DFT results

compound; space group; method; result; measured
Si2CSn; Ama2; WC; density of states within about 0.2 eV of the Fermi level 0.302 states/eV per atom; -
alpha-NbO2; -; WC; electron effective mass 3.49 m_e; electron mass 13 m_e